Simulation summary

formula & symmetry & theory & remark & result \\
\hline
Co4P4Se3S & R3 & PBEsol & - & average electron effective mass 2.05 m_e \\
AlAsSe3 & C2/m & SCAN0 & - & calculated energy gap 2.3 eV \\
BaLaV2O5 & P4/mmm & vdW-DF2 & doubtful: it includes the strain energy of another functional's geometry & formation energy per atom -3.0 eV/atom \\
Ba2Cu & C2/m & HSE06 & - & volume 42 A^3/atom \\